ordered InI₀.₂₅Cl₀.₇₅ (space group #65); r2SCAN+rVV10; conduction-band effective mass: 0.33 m_e
Rh₂In₂Sn (space group #127); DFT (r2SCAN); electronic DOS at the Fermi energy: 0.41 per eV per atom
Rb₃AsO₃ (space group #198); DFT (r2SCAN); DOS effective mass md* of the conduction band: 5.8 m_e; effective density of states in the conduction band at room temperature: 3.5e+20 cm^-3; energy distance from the lowest conduction band to the next: 0.00 eV; hole effective mass: 8.6 m_e; hole DOS mass mdh: 15 m_e; 300 K effective density of valence-band states NV: 1.4e+21 cm^-3
Sc5CN4 (space group I4/m); DFT (r2SCAN); atomic volume: 12 A^3/atom
CoRh₂InB (space group #123); DFT (r2SCAN); electronic DOS at the Fermi energy: 0.38 per eV per atom
Fe₂Co (space group #65); DFT (r2SCAN); worst-axis ρ0λ: 11.9 ×10⁻¹⁶ Ω m²; spin polarisation of the current: 81 %
Y₃NiPt₂Pb₃ (space group #189); DFT (r2SCAN); electronic DOS at the Fermi energy: 0.42 per eV per atom
Y3Pt2Au (space group P4/mmm); DFT (r2SCAN) (remark: metallic, and in good metals electrons carry most of the heat); B/G ratio: 2.96; longitudinal sound velocity vL: 3.85 km/s; transverse sound velocity: 1.86 km/s; average speed of sound: 2.09 km/s; TD: 222 K; minimum lattice contribution to the thermal conductivity: 0.54 W/(m·K)